Computed values

* SiHF₃ on Si-terminated HfSi(210) (b < c < a setting): rev-vdW-DF2 (remark: some starts fell apart, so it may be short-lived) nearest-neighbour Si_ads–Hf_surf distance 2.72 angstrom, nearest-neighbour H_ads–Hf_surf distance 1.96 angstrom, nearest-neighbour F_ads–Hf_surf distance 2.19 angstrom, longest intra-adsorbate F-Si bond length 1.76 angstrom, length of the Si–H bond in the adsorbed state 1.64 angstrom